When La3Sn5 (space group Cmcm) (r2SCAN structure, axes b < a < c) is calculated with r²SCAN, the mean Fermi velocity is 3.35 ×10⁵ m/s.